Calculated properties

[rev-vdW-DF2//r²SCAN+rVV10] a-SiO2 (4.1 Si-CH3/nm²), etch step (*O)3Si(CH3) + HCl(g) → (*O)2SiCl(CH3) + *OH (HCl breaking the Si-O back bond), Si center with bond distances of 1.61, 1.64 and 1.66 Å to O and 1.84 Å to C before reaction, 1.66 Å bond cleaved, 1.45 nm² simulation cell (remark: not checked against measurements; may include the release of crowding strain; one patch of a glass that a learned potential made; one site of one small amorphous model): E(product) − E(separated reactants) = -1.04 eV
[DFT-HSE06] ScAl7N8 (space group Cm), gallium atom occupying an aluminum lattice site (Ga_Al), atomically ordered alloy, substitution at the 2a Wyckoff site, 4 neighbouring N atoms, average site–N distance 1.91 Å (remark: this charge state isn't settled): r_min(Ga–N), charge state q = +1 = 1.92 Å, Ga dopant offset from the lattice site at q = +1 = 0.06 Å, r_min(Ga–N), charge state q = 0 = 1.92 Å, Ga dopant offset from the lattice site at q = 0 = 0.01 Å
[scalar-relativistic ωB97M-V] free pair of neutral beryllium and cobalt atoms, most stable electronic state found, E = 0 for the dissociated atoms (remark: not checked against measurements): interatomic potential at 1.4 Å = 1.851 eV, interatomic potential at 1.5 Å = 0.928 eV, interatomic potential at 1.6 Å = 0.414 eV
[scalar-relativistic r²SCAN] free pair of neutral helium and neon atoms, projectile: He, target: Ne at rest, energy: lab frame, scattering: classical, potential: repulsive part, state: lowest found (remark: this method missed its lab check on noble gases' repulsion below 80 eV): nuclear stopping cross-section ε_n at an incident energy of 120 eV = 26.6 eV Å², nuclear stopping cross-section ε_n at an incident energy of 360 eV = 30.9 eV Å², nuclear stopping cross-section ε_n at an incident energy of 1198 eV = 33.5 eV Å², nuclear stopping cross-section ε_n at an incident energy of 3595 eV = 27.7 eV Å²
[RPBE on rescaled r²SCAN geometries] Al (space group Fm-3m), free-standing [110] nanowire (d = 0.76 nm), 8 atoms/cell, 300 K, I ∥ wire axis (remark: not checked against measurements): ballistic conductance = 11.5 G₀, ballistic Landauer conductance per cross-sectional area G/A = 1.92 ×10¹⁵ S/m², ballistic conductance per area normalized to the bulk value = 1.33, CRTA conductivity divided by the bulk value at identical τ = 0.996
[rev-vdW-DF2] SiBrCl3 adspecies on the Si termination of tetragonal WSi2(112) (remark: this method missed its lab check on binding energies): adsorption free energy in the harmonic approximation at 200 °C and 10 Pa = 0.81 eV, adsorption free energy in the harmonic approximation at 300 °C and 10 Pa = 1.06 eV, adsorption free energy in the harmonic approximation at 400 °C and 10 Pa = 1.30 eV
[DD-PBE0 on HSE06 geometries] ZB GaAs, vacancy–hydrogen complex (V_Ga–H_i), charge -1, spin 1/2, about Cs symmetry, nucleus: Ga with 4 As at 2.43 to 2.48 Å, 2.43 Å from the atom with the most spin, mean of 2 alike (remark: probably depends on the cell's size; rough, as it's sensitive to the k-mesh; the isotropic part lacks core polarization): isotropic hyperfine parameter a(⁶⁹Ga) = -20.7 MHz, anisotropic part (A∥ − a_iso)/2 of the ⁶⁹Ga hyperfine interaction = 1.84 MHz
[CCSD(T)//ωB97X-D3(BJ)] gas-phase dissociative ionization e⁻ + Si(O)MeCl → SiOCl + CH3⁺ + 2 e⁻ (remark: not checked against measurements): thermodynamic threshold energy at 0 K = 13.46 eV
[PBEsol ΔSCF on r²SCAN geometries] sinoite (Si2N2O), oxygen monovacancy (V_O), charge +2, atom: N with 3 Si at 1.64 to 1.77 Å, 2.7 Å from the defect (remark: such values missed their lab check): N 1s BE shift vs. pristine crystal = 1.95 eV
[r²SCAN-D4/SMD//B3LYP-D4 with no outer waters] the aqueous conversion of [Co(C3H2O4)(H2O)4] (octahedral, quartet, ligand bound by 2 carboxyl O) to [Co(C3H2O4)(H2O)3] (trigonal bipyramidal, quartet, ligand bound by 2 carboxyl O), balanced by liquid water; ligand, in any protonation state: malonate (remark: not checked against measurements): Gibbs energy change under standard-state conditions at 25 °C = 9.9 kJ mol⁻¹
[DFT-r2SCAN] C-type Y2O3, aluminum–hydrogen complex (Al_Y–H_i), charge +1, C1 symmetry, atom: the defect's H, with 1 O and 2 Y as neighbours (remark: the structure may be metastable in r2SCAN): Einstein frequency along the stiffest axis (all other atoms fixed) = 3186 1/cm, single-atom vibrational frequency along the axis of intermediate stiffness with all other atoms frozen = 994 1/cm, Einstein-oscillator wavenumber ν̃_E for one atom vibrating along its axis of smallest force constant in an otherwise rigid lattice = 788 1/cm
[DFT-r2SCAN] Rh (space group Fm-3m), under (001)[100] shear, all other stress components relaxed: shear modulus G at small strain = 198 GPa
[DFT-r2SCAN] sigma-5 (310)[001] symmetric tilt grain boundary in fcc Ir with Mn impurity, on an Ir site at a distance of 2.9 Å from the grain boundary plane, 1 solute atom per 0.94 nm² of boundary (remark: this method missed its lab check): energy of the segregated solute minus that of the solute on a substitutional site in bulk Ir = 0.00 eV
[r²SCAN + SOC + Boltzmann transport with a constant relaxation time] LaCu2Si2 (space group I4/mmm), at the r2SCAN equilibrium geometry (remark: the same calculation in r2SCAN missed its lab check on Hall coefficients for a constant mean free path): ordinary low-field Hall coefficient R_H for B ∥ a at 295 K (negative for electrons) = 3.19 ×10⁻¹⁰ m³/C, low-field ordinary Hall coefficient R_H at 295 K for B ∥ c = 1.09 ×10⁻¹⁰ m³/C, orientation-averaged normal Hall coefficient at 295 K (low field, negative for n-type conduction) = 2.49 ×10⁻¹⁰ m³/C
[DFT-HSE06] O interstitial in 1:2:1 (In:Ga:Zn) amorphous In-Ga-Zn oxide, at a site where it rests at charge 0 as a peroxide ion, with O bonded to Zn at 2.08 Å, Ga at 2.17 Å, In at 2.22 Å, and O bonded to Ga at 2.12 Å, In at 2.18 Å (remark: a learned potential made the glass; not checked against measurements, and a related check on crystals missed; a single hole may be bound too weakly; one site in one model; a lower form of another sort isn't counted): effective electron correlation energy (U) = -1.17 eV
[PBEsol on rescaled r²SCAN geometries] Ta (space group Im-3m), free-standing 3.98 nm thick (110) film, 17 atomic layers, 300 K, current along [1-1-1] (remark: not checked against measurements): conductance per unit width in the ballistic limit (Fermi energy shifted by -0.2 eV) = 82.4 G₀/nm, conductance per unit width in the ballistic limit (Fermi energy shifted by -0.1 eV) = 78.1 G₀/nm, conductance per unit width in the ballistic limit (Fermi energy shifted by +0.1 eV) = 69.2 G₀/nm, conductance per unit width in the ballistic limit (Fermi energy shifted by +0.2 eV) = 66.4 G₀/nm
[DFT-r2SCAN] diamond cubic Si (space group Fd-3m), B on Si's site next to interstitial Cr, in its lowest form at each charge: relaxation volume (charge state +1, electron reservoir at the VBM) = -9.4 Å3, relaxation volume ΔV_rel of the +1 charge state, Fermi energy at the conduction band edge = -12.2 Å3, minimum dE_f/dε over defect orientations for biaxial tensile strain in the (001) plane, q = +1, E_F at the VBM = 39 meV/%, upper bound over defect orientations of the formation energy change per unit tensile biaxial strain in the (001) plane, charge +1, Fermi level at VBM = 88 meV/%, strain sensitivity of the defect formation energy under [110] uniaxial tensile stress, signed minimum over orientations (q = +1, Fermi level at VBM) = 4 meV/%, maximum strain derivative of the defect formation energy over orientations, uniaxial tension along [110], charge state +1, Fermi level at the VBM = 53 meV/%
[optB88-vdW//r²SCAN+rVV10] amorphous HfO2 with 6.7 OH per 100 Å² of surface, reaction CH3S* + H* → MeSH at a full inhibitor layer of methanethiol (bound by MeSH + OH* → CH3S* + H2O; 3.3 per nm²), in-plane cell area 1.19 nm² (remark: r2SCAN+rVV10 missed its lab check on layers' densities and losses; an unconfirmed saddle; one patch of a glass that a learned potential made): activation barrier = 0.72 eV
[HSE06 on r²SCAN geometries] extra Co atom in porous OSG (SiCOH) with CH3:Si = 2:3, midgap Fermi level (remark: not checked against measurements; the glass is a bond-switching model; a higher charge may be more stable): energetically favored charge state = 1 e
[RPBE on r²SCAN geometries] MoN (space group Pnma), Ru on N's site, rich limits set by the pure elements or spontaneous vacancies, ignoring other compounds (remark: not checked against measurements; the perfect host can distort, which makes this less sure): defect formation energy of dissolved Ru, Mo-rich chemical potentials, bulk Ru reference = 5.59 eV, defect formation energy of dissolved Ru, N-rich chemical potentials, bulk Ru reference = 6.03 eV
[DFT-PBEsol] Cl_O in the Ti3AlC(001)–m-HfO2(001)–Ti3AlC(001) capacitor stack, interface #1, 2.2 Å from the electrode's outermost atomic layer, first shell of 2 Hf and 1 Ti, 7.5×10¹³/cm² (remark: one site in one model; the defect moves or rebonds away from this site; not checked against measurements): formation energy at the Fermi energy of the electrode, using Cl2 and O2 molecules as chemical potential references = 3.81 eV
[rev-vdW-DF2] Me-amd adsorbed on Al-terminated θ-CuAl2(001) precovered with 8.2 N per nm², 1.46 nm² cell, Me-amd: N,N'-dimethylacetamidinate (remark: this method missed its lab check on clean surfaces; the surface itself rearranges; the search may have missed a lower arrangement of the layer; may include a further rebuilding of the surface): formation energy E_f with respect to gaseous CH4, NH3 and H2 = 2.48 eV, change in adsorption energy relative to the clean surface (positive = weaker binding) = 0.10 eV
[ωB97M-V//PBE0-D3(BJ)] the gas-phase reaction Si(CH3)3(OH) → Si(CH2)(CH3)2 + H2O (remark: this method missed its lab check on main-group barriers; the saddle lies below the separated products): ΔH‡(298 K), single step = 298.0 kJ mol⁻¹
[DFT-r2SCAN] Rh3Tl2S2 (space group R-3m): unit-cell parameter a referred to hexagonal axes = 5.690 Å, c (hexagonal axes) = 14.084 Å
[RPBE//rev-vdW-DF2] NH3 adsorbed on Ru(0001) precovered with 2.5 acac per nm², 1.59 nm² cell, acac: acetylacetonate (remark: the same calculation in rev-vdW-DF2 missed its lab check on clean surfaces): surface binding energy of the adsorbate, E_b (negative if bound) = -0.82 eV
[ωB97M-V//ωB97X-D3(BJ)] the gas-phase dissociation RhH(PF3)4⁺ → RhH(PF3)3⁺ + PF3 (remark: not checked against measurements): E_diss at 0 K = 1.32 eV
[LC-ωPBE-D3(BJ)/SMD//B3LYP-D4 with no outer waters] aqueous conversion of [In(C3H11N2)(OH)(H2O)4]³⁺ (octahedral, singlet, ligand bound by 1 amine N, protonated at amine N) to [In(C3H10N2)(H2O)4]³⁺ (octahedral, singlet, ligand bound by 2 amine N), balanced by liquid water; ligand, in any protonation state: 1,3-diaminopropane (remark: not checked against measurements): Gibbs energy change under standard-state conditions at 25 °C = -16.1 kJ mol⁻¹
[B2GP-PLYP-D3(BJ)//ωB97X-D3(BJ)] the gas-phase dissociative ionization e⁻ + SnCl4(NMe3) → SnCl3(NMe3) + Cl⁺ + 2 e⁻ (remark: not checked against measurements): thermodynamic threshold energy at 0 K = 16.16 eV
[transition-state theory on rev-vdW-DF2//r²SCAN+rVV10 (no better than guessing on published processes)] clean W(110) vs. amorphous SiO2 with 4.1 OH/nm², initial uptake of (tert-butylimido)tris(dimethylamido)tantalum after the inhibitor aniline (100 Pa; a layer with a one-molecule gap in each cell wherever it stays), precursor supplied at 10 Pa (remark: this method missed its lab check on sticking probabilities; first steps on ideal surfaces, not a film's selectivity; one patch of a glass that a learned potential made; the limits are for a further step that takes 1 s or no time; the slab has a lower form; this approach missed its lab check on selectivity; uptake on W(110) may be too high): lower estimate of log10 of the relative uptake rate, W(110) vs. SiO2, at T = 250 °C = -4.7, lower estimate of log10 of the relative uptake rate, W(110) vs. SiO2, at T = 350 °C = -7.5, upper limit of log10 of the uptake rate on W(110) over that on SiO2 at 250 °C = 0.0, upper limit of log10 of the uptake rate on W(110) over that on SiO2 at 350 °C = 0.1
[ωB97M-V//ωB97X-D3(BJ)] gaseous CBrI2, name: bromodiiodomethyl radical (remark: not checked against measurements): vertical ionization potential = 7.69 eV, EA (vertical) = 1.28 eV, adiabatic electron affinity (EA_a) = 2.35 eV, vertical detachment energy of the anion = 3.17 eV
[r²SCAN+rVV10//rev-vdW-DF2] decomposition of adsorbed Al(CH3CH(CH2)CH3)Br to adsorbed AlBr and CH3CH(CH2)CH3 on the aluminum-terminated (110) surface of γ-TiAl (remark: this method puts whole depositions too far uphill; the slab's lower magnetic state isn't used): ΔE_rxn (species adsorbed separately) = 0.42 eV
[rev-vdW-DF2] Cu(CF3C(O)CC(CF3)O)(vtms) adsorbed on Cu(111), vtms: vinyltrimethylsilane, SiC5H12 (remark: some starts fell apart, so it may be short-lived): net Bader charge of the adsorbate = -0.75 e, adsorption-induced work function shift Δφ for a surface area of 1.41 nm² per adsorbate = -0.22 eV, highest-frequency harmonic mode of the adsorbate = 3083 1/cm